At the LAK level, Sn$_{2}$CuAg [P$\bar{3}$m1] shows a density of states within about 0.2 eV of the Fermi level of 0.323 states/eV per atom and a mean Fermi velocity of 10.83 10⁵ m/s.

According to Tersoff (force field), GeSi$_{7}$ [P$\bar{4}$3m] (-2.25% biaxial strain in the (001) plane, other dimensions held) has a lowest optical phonon at the zone centre (negative if imaginary) of 199.3 cm⁻¹.

At the r2SCAN level, Zn$_{6}$K$_{2}$O$_{7}$ [P4$_{2}$/mnm] (remark: doubtful) shows a hole mass (harmonic mean over directions) of 1.398 m_e.

At the PBEsol level, rock-salt AgBr (-0.5% biaxial strain in the (111) plane) shows a theoretical band gap of 0.49 eV. In experiments on unstrained AgBr (Fm-3m), the band gap is 2.8 eV (probably from optical gap).